Ti$_6$AlO$_3$ [P6$_3$/mmc] by PBEsol => ρ 4.93 g/cm3, total density of states (TDOS) at E$_F$ 0.30 per eV per atom
YSrGe [I4/mmm] by r2SCAN => ρ 4.54 g/cm3, E$_{hull}$ (compound itself excluded from the hull) 74 meV per atom, cohesive energy of the solid 3.94 eV/atom, total density of states (TDOS) at E$_F$ 0.26 per eV per atom
MgNb8Ge4C6 [P2/m] by r2SCAN => ρ 6.74 g/cm3, cohesive energy of the solid 6.50 eV/atom, total density of states (TDOS) at E$_F$ 0.364 per eV per atom
Co2Zn [Cmcm] by r2SCAN => ρ 8.83 g/cm3, E$_{hull}$ (compound itself excluded from the hull) 106 meV per atom, cohesive energy of the solid 3.57 eV/atom, total density of states (TDOS) at E$_F$ 0.80 per eV per atom
Rh$_2$TlO$_4$ [Pmmn] by r2SCAN => ρ 7.57 g/cm3, E$_{hull}$ (compound itself excluded from the hull) -1 meV per atom, cohesive energy of the solid 4.37 eV/atom, total density of states (TDOS) at E$_F$ 0.43 per eV per atom
Ga$_3$Cu$_2$ [P4/mmm] by r²SCAN+rVV10 => ρ 7.86 g/cm3, cohesive energy of the solid 3.52 eV/atom, total density of states (TDOS) at E$_F$ 0.272 per eV per atom
Ni$_2$WC$_8$N$_8$ [I4/mcm] by r2SCAN => ρ 2.27 g/cm3, E$_{hull}$ (compound itself excluded from the hull) 420 meV per atom, cohesive energy of the solid 5.79 eV/atom
BiTh$_3$ [P4/nmm] by r2SCAN => ρ 11.28 g/cm3, E$_{hull}$ (compound itself excluded from the hull) 147 meV per atom, cohesive energy of the solid 5.27 eV/atom, total density of states (TDOS) at E$_F$ 0.97 per eV per atom
ZrCuKS$_3$ [Cmcm] by r²SCAN+rVV10 => ρ 3.80 g/cm3, cohesive energy of the solid 4.88 eV/atom
ZnIrMg$_2$ [Fm$\bar{3}$m] by r²SCAN+rVV10 => ρ 8.27 g/cm3, E$_{hull}$ (compound itself excluded from the hull) 108 meV per atom, cohesive energy of the solid 3.49 eV/atom, total density of states (TDOS) at E$_F$ 0.36 per eV per atom
CsSc5Hf2Te12 [P-3] by r²SCAN+rVV10 => ρ 5.31 g/cm3, E$_{hull}$ (compound itself excluded from the hull) 32 meV per atom, cohesive energy of the solid 4.57 eV/atom
ReIrSi2 [Fm-3m] by r2SCAN => ρ 13.99 g/cm3, E$_{hull}$ (compound itself excluded from the hull) 156 meV per atom, cohesive energy of the solid 6.38 eV/atom, total density of states (TDOS) at E$_F$ 0.13 per eV per atom